Q: What does r2SCAN give for GeNb2O6 (space group Cc, #9)?
A: The frequency of the most intense Raman mode is 839 cm^-1, the % of total integrated Raman intensity in the dominant peak is 16, the absolute Raman scattering efficiency of the strongest line is 1300 ×10⁻⁹ per cm per sr, the total Raman scattering efficiency S is 8100 ×10⁻⁹ per cm per sr and the isotropic average of the electronic dielectric tensor is 5.85.

Q: What does r2SCAN give for Zr2RuPtSb2 (space group I-42d, #122)?
A: The frequency of the most intense Raman mode is 205 cm^-1, the % of total integrated Raman intensity in the dominant peak is 15, the absolute Raman scattering efficiency of the strongest line is 1600 ×10⁻⁹ per cm per sr, the total Raman scattering efficiency S is 10000 ×10⁻⁹ per cm per sr and the isotropic average of the electronic dielectric tensor is 16.05.

Task: estimate the r2SCAN result for gamma-Bi2MoO6.
Answer: frequency of the most intense Raman mode 810 cm^-1, % of total integrated Raman intensity in the dominant peak 14, absolute Raman scattering efficiency of the strongest line 620 ×10⁻⁹ per cm per sr, total Raman scattering efficiency S 4500 ×10⁻⁹ per cm per sr and isotropic average of the electronic dielectric tensor 5.82

Task: estimate the r2SCAN result for MgTiRhAl (space group F-43m, #216).
Answer: frequency of the most intense Raman mode 272 cm^-1, % of total integrated Raman intensity in the dominant peak 89, absolute Raman scattering efficiency of the strongest line 14000 ×10⁻⁹ per cm per sr, total Raman scattering efficiency S 15000 ×10⁻⁹ per cm per sr and isotropic average of the electronic dielectric tensor 21.54